Calculated properties

## C7H3F2As in P21/m, at 2 GPa
HSE06+D3 results
lattice constant a: 3.692 Å
lattice constant b: 7.369 Å
lattice constant c: 11.26 Å
density: 2.169 g/cm³
mean distance to the nearest neighbour: 1.255 Å
shortest distance from As to its first shell of neighbours: 1.653 Å

## C6H14O5 in C2, #5, at 6 GPa
rVV10 results
lowest optical phonon at the zone centre (negative if imaginary): 70.37 cm⁻¹

## La3N3Ni2P2 in I4/mmm, #139
MACE-MPA-0 (machine-learned potential) results
lowest optical phonon at the zone centre (negative if imaginary): 19.29 cm⁻¹

## SnGe3C6 in I-4m2
GFN1-xTB (tight binding) results
remark: without LO-TO splitting
top optical phonon: 901 cm-1

## FeO6Pb2Ta in Pmm2, #25, -1% uniaxial strain along [001]
mBEEF results
remark: not the ground state; doubtful: the gap is so narrow that the bands may be crossed or inverted
calculated band gap: 0.10 eV

## CaMnCl6 in R-3
PBEsol+U+SOC results
net moment: 0.38 μB/atom

## antifluorite CMg2
hybrid DFT (HSE06) results
mean electron mass: 0.26 m_e

## Cd2InNaS4 in Amm2, #38
DFT (r2SCAN) results
median energy of the optical transitions: 6.035 eV
energy relative to the I-42m order: 76.43 meV/atom